Pt₂Ni (001) [I4/mmm], d_slab = 16.5 Å / HSE06 (remark: doubtful) / work function: 5.64 eV
AlB2-type BaGa₂ (112̄0) [P6/mmm], d_slab = 8.7 Å / vdW-DF-cx / work function: 2.48 eV
CoNiAs (110) [F4̄3m], d_slab = 3.8 Å / vdW-DF3-opt1 / work function: 4.94 eV
Sc₄Ru₃Ga (101̄0) [R3̄m], d_slab = 5.2 Å / r²SCAN+SOC / work function: 3.51 eV
YFeGe [I4/mmm], (100) surface, 8.0 Å film / r2SCAN (remark: doubtful) / work function: 3.69 eV
PtPd₃ (112̄0) [P6̄m2], d_slab = 8.2 Å / rVV10 / work function: 5.24 eV
Y2PtGa2, (010) film, about 8 Å thick (on the ordered crystal's own axes), with Ge for the outermost Ga / PBEsol / work function: 3.79 eV
Sc₄GaC₂Bi (112̄0) [P6̄m2], d_slab = 5.0 Å / HISS / work function: 3.44 eV
ordered Hf₀.₅Zr₀.₅Ag, (110) film, thickness t ≈ 7 Å / mBEEF / work function: 4.19 eV
PtSn₂ (010) [P2₁/c], d_slab = 6.6 Å / r²SCAN+SOC / work function: 4.30 eV
Ca₂RuZn₆ (0001) [P3̄m1], d_slab = 11.6 Å / LDA / work function: 3.46 eV
SnHgSe₂ [R3m], sheet, 2-layer slab / LDA (remark: doubtful) / work function: 4.41 eV
AuSn₄Sb (001) [C2/c], d_slab = 8.8 Å / PBEsol / work function: 4.18 eV
MoCoNi2Si5 [Imm2], (100) surface, 5.7 Å film / LDA / work function: 4.87 eV
Nb2NiGe2 [C2/m], (100) surface, 8.6 Å film / r2SCAN / work function: 4.28 eV
TiV₂N (100) [P4/nmm], d_slab = 7.5 Å / PBEsol / work function: 3.62 eV